cubic Mo3Si [Pm-3n, cubic], structure type Cr3Si, shear plane (001), shear direction [010], other σij = 0 by DFT-r2SCAN → ε⊥ (normal to the slip plane) at shear strain γ = 1.4% 0.0 %, ε⊥ (normal to the slip plane) at shear strain γ = 3.5% 0.0 %, ε⊥ (normal to the slip plane) at shear strain γ = 7% 0.2 %, ε⊥ (normal to the slip plane) at shear strain γ = 10.5% 0.4 %, ε⊥ (normal to the slip plane) at shear strain γ = 14% 0.8 %, ε⊥ (normal to the slip plane) at shear strain γ = 17.5% 1.2 %
cubic Ru [Fm-3m, cubic], sheared along [110] on (001), cell otherwise free to relax by DFT-r2SCAN (remark: past the first instability in r2SCAN) → ε⊥ (normal to the slip plane) at shear strain γ = 7% 0.8 %, ε⊥ (normal to the slip plane) at shear strain γ = 10.5% 1.8 %, ε⊥ (normal to the slip plane) at shear strain γ = 14% 3.0 %, ε⊥ (normal to the slip plane) at shear strain γ = 17.5% 4.3 %, ε⊥ (normal to the slip plane) at shear strain γ = 21% 5.9 %, ε⊥ (normal to the slip plane) at shear strain γ = 24.5% 7.6 %
tetragonal VAl3 [I4/mmm, tetragonal], D0₂₂, ideal shear in the (001)[010] system, relaxed (other stresses zero) by DFT-r2SCAN (remark: past the first instability in r2SCAN) → ε⊥ (normal to the slip plane) at shear strain γ = 24.5% 4.3 %, ε⊥ (normal to the slip plane) at shear strain γ = 26.8% 4.9 %, ε⊥ (normal to the slip plane) at shear strain γ = 28% 5.3 %, ε⊥ (normal to the slip plane) at shear strain γ = 29.8% 5.9 %
hexagonal WC [P-6m2, hexagonal], WC-type, (0001)[1-100] shear under a constant hydrostatic pressure of 8 GPa, other stress components relaxed, stress and strain relative to the hydrostatic state by DFT-r2SCAN → ε⊥ (normal to the slip plane) at shear strain γ = 1.4% 0.0 %, ε⊥ (normal to the slip plane) at shear strain γ = 3.5% 0.0 %, ε⊥ (normal to the slip plane) at shear strain γ = 7% 0.2 %, ε⊥ (normal to the slip plane) at shear strain γ = 10.5% 0.4 %, ε⊥ (normal to the slip plane) at shear strain γ = 12.2% 0.6 %, ε⊥ (normal to the slip plane) at shear strain γ = 14% 0.7 %
Ni3Sn4 [C2/m], Ni3Sn4-type structure, axes b < c < a, β = 105°, in shear on (010) along [001], other stresses relaxed by DFT-r2SCAN → ε⊥ (normal to the slip plane) at shear strain γ = 21% 2.5 %, ε⊥ (normal to the slip plane) at shear strain γ = 22.8% 2.9 %, ε⊥ (normal to the slip plane) at shear strain γ = 24.5% 3.3 %